First-principles data

* rhombohedral Ga4AlSb2As3 [No. 160]: B3LYP calculated band gap 0.43 eV